{"compound": "LiZnGe3N5", "space_group": "P21", "system": "C_{N} center", "method": "the study of a defect (r²SCAN, against HSE06's band edges)", "ΔH_f of the defect at E_F = E_VBM + E_g/2 in its most favorable growth limit [eV]": 2.36}
{"compound": "Ag2MgSiSe3S", "space_group": "Cm", "method": "HSE06", "calculated energy band gap [eV]": 1.9}
{"compound": "Ta2Ga2C (0001)", "space_group": "P63/mmc", "method": "r²SCAN", "workfunction [eV]": 4.4}
{"compound": "LaPt", "space_group": "P63/mmc", "method": "r²SCAN", "remark": "another defect is cheaper", "energy cost of the most favourable interchange of two atoms of different species [eV]": 5.45}